Simulation summary

- hexagonal WSe2 (tungsten(IV) selenide) [P-6m2, No. 187], under biaxial strain of -3% in the (0001) plane: rev-vdW-DF2 electron effective mass 0.43 m_e
- ZrPt2Se6 [C2/m]: HSE06+D3 electron effective mass 0.56 m_e
- N-niobia: BEEF-vdW electron effective mass 0.69 m_e [experiment: Nb2O5 (α): electron mass 4 m_e (oxygen-deficient, n-type, Seebeck effect)]
- monoclinic LiNb13O33 [C2/m, No. 12], shear strain of +2.25% between the [100] and [010] directions: DFT-r2SCAN (remark: doubtful: the cells may differ in a second way, such as a distortion that only some of them made, so their differences needn't come from the stated change) electron effective mass 0.89 m_e
- Ba3ZrTi2O9 [Amm2], +1% biaxial strain in the (001) plane, other dimensions held: AK13 electron effective mass 1.16 m_e
- rhombohedral Cd6S5Te [R3, No. 146]: DFT-PBEsol electron effective mass 0.10 m_e
- A-type Y2O3 [P-3m1], -3.6% uniaxial strain along [1-100], other dimensions held: DFT-r2SCAN electron effective mass 0.80 m_e
- PbFCl-type bismuthyl bromide: rev-vdW-DF2 electron effective mass 0.40 m_e
- GeHfO3 [Pm-3m], at 6 GPa: BLYP electron effective mass 0.29 m_e
- brookite titania [Pbca, No. 61], -0.75% [100] uniaxial strain: DFT-PBEsol electron effective mass 1.53 m_e [experiment: unstrained TiO2 (anatase, I41/amd): electron mass 1 m_e (single crystal)]
- sulvanite (Cu3VS4): MVS electron effective mass 1.84 m_e
- trigonal Ga4Al4Te3SeS4 [P3m1, No. 156], -4.5% [11-20] uniaxial strain: r²SCAN+D3(BJ) electron effective mass 0.52 m_e